formula; symmetry; system; functional; remark; result; measured
Ba4CaCu2O6(CO3); Amm2; -; r2SCAN+U+rVV10; -; "shear modulus G 36 GPa; Young modulus 94 GPa"; -
CaGa2O4; Pna21; -; evGW0; -; calculated bandgap 6.08 eV; -
BiSb3S6; P21/m; -; HSE06+D3; -; "calculated Eg^dir 1.60 eV; calculated E_gap with SO coupling 1.35 eV; mass per unit volume 5.50 g/cm3; formation energy ΔEcp relative to the most competing phases 2 meV/atom"; -
Mg2SnGeP4; I-4; Co substitutional on Ge; r2SCAN, against HSE06's band edges; -; "donor ionization energy ΔED from the conduction band edge 1.67 eV; acceptor level position above Ev 0.90 eV; distance of the deepest charge transition level from the closer band edge 0.95 eV"; -
SrAuIn2; Cmcm; -; r2SCAN meta-GGA; -; "mass per unit volume 8.37 g/cm3; cohesive energy per atom 3.14 eV per atom; density of states at the Fermi energy 0.31 per eV per atom"; -
CdZn4Se5; R3m; -; r2SCAN+rVV10; -; volume 23.5 A^3/atom; -
Rb3Bi2I6Cl3; P-3m1; (01-11) surface plane; r2SCAN+rVV10; perhaps lowered by a distortion; γ_surf 0.16 J/m²; -
Ca2MgCu2; C2/c; (010) surface plane; r2SCAN meta-GGA; -; WF 3.13 eV; -
Cs2AsP2; Fmmm; -; r2SCAN+rVV10; -; enthalpy of formation -0.60 eV per atom; -
NaHf3N4; P63/mmc; -; r2SCAN meta-GGA; -; "mass per unit volume 10.32 g/cm3; formation energy ΔEcp relative to the most competing phases 33 meV/atom; cohesive energy per atom 6.61 eV per atom; density of states at the Fermi energy 0.15 per eV per atom"; -
Ag2SnTe3; Imm2; -; r2SCAN+rVV10; -; calculated bandgap 0.00 eV; Ag2SnTe3 (phase not stated): band gap = 0.08 eV (electrical)
Tl2ZnCl8; C2/m; -; r2SCAN+rVV10; -; enthalpy of formation -1.05 eV per atom; -